First-principles data

According to isotropic Eliashberg theory in PBEsol, NaRa (Pm-3m) has a superconducting Tc within the isotropic approximation to Eliashberg theory of 0.0 K.